{"compound": "orthorhombic strontium arsenide (010)", "space_group": "Immm", "system": "8.9 Å thick", "method": "TM", "ionization potential [eV]": 3.11}
{"compound": "monoclinic Pt₄La₃Ge₂ (010)", "space_group": "C2/m", "system": "8.6 Å thick", "method": "HSE06", "work function [eV]": 3.71}
{"compound": "MgAs₂", "system": "(001) thin film, ~8 Å thick, outermost As replaced by Sb", "method": "optB88-vdW", "ionization potential [eV]": 4.42}
{"compound": "orthorhombic Cu₂SiSSe₂ (100)", "space_group": "Cmc2₁", "system": "17.0 Å thick", "method": "HSE06", "calculated bandgap energy [eV]": 2.30}
{"compound": "tetragonal Ru₅NbTa₂Ti₂", "space_group": "P4/mmm", "method": "PBEsol", "formation energy from the elements [eV/atom]": -0.47}
{"compound": "alpha-Ti", "space_group": "P63/mmc", "system": "Au substituting for Ti, 1 in 36", "method": "BEEF-vdW", "ΔE_sub [eV]": -0.59}
{"compound": "InGaNSb", "space_group": "Pmn21", "system": "(100) surface, 5.7 Å film", "method": "r2SCAN+SOC", "electron affinity (EA) [eV]": 4.29}
{"compound": "cubic calcium hydride", "space_group": "Fm-3m", "method": "HSE06", "median photon energy hν for optical transitions [eV]": 7.987}
{"compound": "rhombohedral Mo₂V₃ (11-20)", "space_group": "R-3m", "system": "8.5 Å thick", "method": "r2SCAN", "average DOS within approximately ±0.2 eV of the Fermi level [states/eV per atom]": 1.050}
{"compound": "tetragonal Ga₂PAs", "space_group": "P4/mmm", "method": "LDA", "mean atomic volume [A^3/atom]": 17.3}
{"compound": "BaAuIn3", "space_group": "I4mm", "method": "r2SCAN+D3(BJ)", "average DOS within approximately ±0.2 eV of the Fermi level [states/eV per atom]": 0.377}
{"compound": "orthorhombic Pt₂YLa", "space_group": "Amm2", "method": "PBEsol", "compression modulus [GPa]": 103}
{"compound": "tetragonal Co₈Rh (100)", "space_group": "I4/mmm", "system": "14.9 Å thick", "method": "SevenNet-0 (machine-learned potential)", "specific surface energy [J/m²]": 2.45}
{"compound": "tetragonal Al₂In₃AsSb₄", "space_group": "I-4m2", "method": "PET-MAD-S 1.6 (machine-learned potential)", "GH [GPa]": 24.85, "Hill Young's modulus EH [GPa]": 63.77, "elastic tensor component C11 [GPa]": 86.72, "elastic tensor component C12 [GPa]": 22.58, "elastic tensor component C13 [GPa]": 37.69, "elastic tensor component C33 [GPa]": 71.20}
{"compound": "HgPF₆Br", "system": "2D sheet", "method": "WC", "remark": "doubtful", "ionization potential [eV]": 9.45}
{"compound": "SrLaAgSTe2", "space_group": "Cmcm", "system": "(010) surface, 14.4 Å film", "method": "PET-MAD-S 1.6+D3(BJ) (machine-learned potential)", "specific surface energy [J/m²]": 0.75}
{"compound": "hexagonal close-packed ruthenium", "system": "Mn at a substitutional site, 1 out of 36", "method": "N12", "average DOS within approximately ±0.4 eV of the Fermi level [states/eV per atom]": 0.843}
{"compound": "monoclinic GaIn₂P₃", "space_group": "Cm", "system": "neutral missing Ga atom (site 1 of 2), supercell of 36 atoms", "method": "HSE06", "calculated maximum gap around the Fermi energy [eV]": 1.483, "calculated occupied-unoccupied gap [eV]": 0.000}
{"compound": "MgCd3Se2Te2", "space_group": "Cm", "method": "PBEsol", "conduction-band effective mass [m_0]": 0.08}
{"compound": "tetragonal gallium arsenide (100)", "space_group": "P4₂/mnm", "system": "6.9 Å thick", "method": "PBEsol", "electron affinity (EA) [eV]": 4.26, "experiment": "GaAs (F-43m): electron affinity 4 eV (single crystal, (100) face, photoemission yield spectroscopy)"}
{"compound": "cubic ZnRhRuV (110)", "space_group": "F-43m", "system": "6.3 Å thick", "method": "r2SCAN", "average nearest-neighbor distance ⟨dNN⟩ [Å]": 2.490, "distance between the top and bottom atomic planes of the slab [Å]": 4.978, "minimum atomic pair distance r_min [Å]": 2.437}
{"compound": "triclinic GaAl₄N₃As₂", "space_group": "P1", "method": "MS-PBEl", "remark": "doubtful", "hole eff. mass (directional harmonic avg.) [m_0]": 1.466}
{"compound": "tetragonal Ni₂SrSi₂N (100)", "space_group": "I4/mmm", "system": "7.6 Å thick", "method": "r2SCAN", "work function [eV]": 3.50}
{"compound": "hexagonal Al₂Pt₃Ca", "space_group": "P6/mmm", "method": "PBEsol", "average DOS within approximately ±0.4 eV of the Fermi level [states/eV per atom]": 0.304, "GH [GPa]": 80.89, "Hill Young's modulus EH [GPa]": 205.4, "elastic tensor component C11 [GPa]": 258.5, "elastic tensor component C12 [GPa]": 74.85, "elastic tensor component C13 [GPa]": 93.62}
{"compound": "orthorhombic CdMgS₂ (010)", "space_group": "Pmmn", "system": "10.6 Å thick", "method": "r2SCAN", "electron affinity (EA) [eV]": 3.64}
{"compound": "tetragonal W₂Ti", "space_group": "I4/mmm", "method": "PBEsol", "formation energy from the elements [eV/atom]": -0.06}
{"compound": "tetragonal Ni₂PtSc₃", "space_group": "P4/mmm", "method": "BEEF-vdW", "average DOS within approximately ±0.2 eV of the Fermi level [states/eV per atom]": 0.625}
{"compound": "trigonal Eu₂H₃Br (11-20)", "space_group": "P-3m1", "system": "4.0 Å thick", "method": "r2SCAN", "maximum local spin moment [μ_B]": 6.582}
{"compound": "monoclinic Cd₃MgS₃Te", "space_group": "Cm", "system": "Sb at the Te position (next to 3 Cd and 1 Mg), 1 out of 4", "method": "MACE-MPA-0 (machine-learned potential)", "ΔE_sub [eV]": 1.35}
{"compound": "tetragonal PdCoTiZr (110)", "space_group": "P4mm", "system": "6.3 Å thick", "method": "r2SCAN", "calculated bandgap energy [eV]": 0.00}
{"compound": "rubidium oxide", "system": "(10-10) thin film, thickness t ≈ 14 Å", "method": "r2SCAN", "electron affinity (EA) [eV]": 1.24}
{"compound": "monoclinic Zn₄Sb₃PI₄", "space_group": "Cm", "method": "rev-vdW-DF2", "onset energy of strong light absorption (abs. coeff. 10/μm) [eV]": 1.911, "R(589 nm) [%]": 32.01, "refractive index at 589 nm": 3.454, "optical extinction coefficient at a wavelength of 589 nm": 0.695, "refractive index at 193 nm": 1.433, "optical extinction coefficient at a wavelength of 193 nm": 1.492}